[r²SCAN shifted to the HSE06 gap] CrBe2 in P63/mmc, No. 194: n_o(589 nm) = 4.36, index of refraction for c-polarized light (589 nm) = 6.01